First-principles data

formula  space group  method  field gradient Vzz (K) [×10²¹ V/m²]  field gradient's asymmetry (K)  quadrupole coupling size (K) [MHz]  highest NQR line (K) [MHz]  field gradient Vzz (Ba) [×10²¹ V/m²]  field gradient's asymmetry (Ba)
K₂BaPu₃O₁₂  P-1  r²SCAN+U  1.68  0.12  2.46  1.23  7.79  0.51